(010)-oriented LaAu6 surface (No. 15), 7.8 Å thick / SevenNet-0 (machine-learned potential) / γ_surf: 0.8 J/m^2
(010)-oriented SrS3 surface (No. 41), 12.1 Å thick / HISS / ionization potential: 5.9 eV
Si3CGe2 (No. 8), neutral V_Si (site 2 of 3), 36-atom host supercell, chemical potentials taken from the elemental phases / DFT-PBEsol / defect formation enthalpy ΔHf: 2.7 eV
Li9SbAs2 (Immm) / PBEsol+D3(BJ) (remark: doubtful) / electron effective mass: 0.40 mₑ
Zr3TiNi8 (No. 71) / DFT-PBEsol / heat of formation: -0.4 eV per atom
(10-10)-oriented Zr6CN2 surface (No. 162), 14.7 Å thick / MACE-MPA-0 (machine-learned potential) / γ_surf: 1.9 J/m^2
CsGdCdSe3 (No. 63), neutral V_Cd, 36-atom host supercell, chemical potentials taken from the elemental phases / DFT-HSE06 (remark: doubtful: it includes the strain energy of another functional's geometry) / defect formation enthalpy ΔHf: 3.7 eV
Au7Cu2 (P-62m), (10-10) surface, 6.7 Å film / DFT-PBEsol / density of states N(E) averaged over approximately EF ± 0.2 eV: 0.297 states/eV per atom
Al6NAsSb4 (C2), Bi substituting for Sb (site 1 of 4), 1 in 16 / AM05 / calculated HOMO-LUMO energy gap ΔEHL: 0.000 eV
(110)-oriented BaCu4P2 surface (No. 12), 7.6 Å thick / DFT-HSE06 / workfunction: 4.6 eV
Ca2Pt2Cd, (010) slab, approximately 9 Å thick / mBEEF (remark: doubtful) / workfunction: 3.5 eV
(110)-oriented Ti3Fe2Pd surface (No. 123), 4.1 Å thick / DFT-HSE06 / calculated bandgap: 0.0 eV
CaSbO4 (No. 2) / DFT-PBEsol / bulk modulus B0: 98 GPa
W3ReS4Se4 (No. 25) / r2SCAN+rVV10 / density of states N(E) averaged over approximately EF ± 0.4 eV: 0.186 states/eV per atom / spin polarization P close to the Fermi level: 11.71 % / highest spin moment of any atom: 0.366 Bohr magnetons
NiCu5 (P-3m1), (10-10) surface, 8.7 Å film / DFT (LDA) / workfunction: 4.7 eV
CrB, (100) slab, ca. 9 Å thick, outermost chromium exchanged for tantalum / DFT-r2SCAN / workfunction: 4.7 eV
CdZn4Se2Te3 (Cm), P substituting for Te (next to 3 Cd and 1 Zn), 1 in 9 / SevenNet-l3i5 (machine-learned potential) / ΔE_sub: 0.8 eV
Mn2GeI6 (No. 162), 2D form, 1L / DFT-HSE06 (remark: not the ground state) / CBM depth below vacuum: 2.8 eV
MoAl12 (No. 204) / DFT-PBEsol / unit-cell parameter a: 7.536 angstrom; vs lab value: a = 7.575 Å (body-centred cubic)
NbW5Ga2 (No. 115) / SevenNet-l3i5 (machine-learned potential) / transverse wave speed cT in a polycrystalline solid: 2.168 km/s / Debye temperature from elastic wave velocities: 288.2 K
Y2GeCl2, 2D form / DFT-r2SCAN / ionization potential: 4.4 eV
Cs2InCrI6 (No. 225) / DFT-r2SCAN (remark: not the ground state) / mean atomic volume: 43 Å³ per atom
Pt2PdSi4 (No. 166) / DFT (LDA) / density of states N(E) averaged over approximately EF ± 0.4 eV: 0.323 states/eV per atom
RaGa2Br6 (No. 146), 2D form, 1L / r2SCAN+D3(BJ)+SOC / heat of formation: -1.5 eV per atom
(100)-oriented Hf2CoSn surface (No. 11), 10.9 Å thick / DFT-r2SCAN / γ_surf: 1.4 J/m^2
(010)-oriented Cu2InSe2S surface (No. 9), 17.6 Å thick / HSE12s / workfunction: 6.2 eV
CsZn4P3 (No. 123), Sr_Cs, 1-in-4 replacement / DFT-HSE06 (remark: doubtful: it includes the strain energy of another functional's geometry) / ΔE_sub: 0.2 eV
Ca2AgGaN (No. 11) / r2SCAN+SOC (remark: doubtful: it includes the strain energy of another functional's geometry) / heat of formation: -0.6 eV per atom
ZrRuI6 (No. 157), Y_Zr, 1-in-6 replacement / rVV10 / ΔE_sub: -0.8 eV
Ni5AlAs (No. 123), neutral V_Al, cell size N_atoms = 28 / DFT-r2SCAN / density of states N(E) averaged over approximately EF ± 0.4 eV: 0.857 states/eV per atom
Cs2KInBr4 (No. 10), neutral K_i, cell size N_atoms = 32 / DFT-PBEsol / largest atomic shift in the host crystal: 1.362 angstrom
Ti3Pd3GeSi2 (No. 44) / optPBE-vdW / median optical transition energy: 2.348 eV